Calculated properties

Sn2TiS4TeSe (Cm); r²SCAN+D3(BJ); DOS within ~0.4 eV of E_F: 0.177 states/eV per atom; G_H: 18.89 GPa; Hill Young's modulus E_H: 46.98 GPa; mixing enthalpy with respect to C2/m Sn₂TiS₄Se₂ and C2/m Sn₂TiS₄Te₂: -5.743 meV/atom; ν_VRH: 0.243
Ag₄Mg₈Pd₂SiSn (#12); GGA-PBEsol; formation enthalpy: -0.31 eV per atom
AuCl₄K₅ (#12), (100) face, film 12.9 angstroms in thickness; HSE; surface energy per unit area: 0.29 J/m2
Au₃Cu (#194), (101̄0) face, film 9.7 angstroms in thickness; r²SCAN+SOC (remark: doubtful); DOS within ~0.2 eV of E_F: 0.309 states/eV per atom
Cu₂GeS₂Se (#44), (010) face, film 22.4 angstroms in thickness; DFT-LDA; DOS within ~0.2 eV of E_F: 0.045 states/eV per atom
MnNaO₄Rb₂ (#11), (010) face, film 11.9 angstroms in thickness; HSE; total magnetic moment per atom: 0.25 μB per atom
Cu₂Ti, slab model of the (101̄0) surface, approximately 7 Å thick, with Co on the outermost Cu sites; GGA-PBEsol; mean NN distance: 2.406 angstrom; thickness excluding van der Waals radii: 5.850 angstrom; d_NN between a substituted site and the rest of the film: 2.353 angstrom
Ca₂PbSrTe₄ (#10), bismuth on the tellurium site (next to 3 Ca, 1 Pb and 2 Sr), sublattice concentration 1/16; r²SCAN+rVV10; total magnetic moment per cell: 1 μB; largest local magnetic moment (spin contribution): 0.429 μB
CInNZr₃ (#164), neutral zirconium vacancy (next to 3 C), 36-atom simulation cell; BEEF-vdW; DOS within ~0.4 eV of E_F: 0.451 states/eV per atom
As₂Se₆Sn₃ (#147), neutral arsenic antisite on the tin site (8-fold site), pure-element reservoirs, 33-atom supercell; MS0 (remark: doubtful: it includes the strain energy of another functional's geometry); E_form: 1.86 eV
AlGa₂InRu₈Sc₄ (#139); GGA-PBEsol; formation enthalpy: -0.41 eV per atom
CdGa₂GeN₄ (#121); GGA-PBEsol (remark: doubtful); average high-frequency dielectric constant: 6.610; static refractive index n(0) averaged over directions: 2.571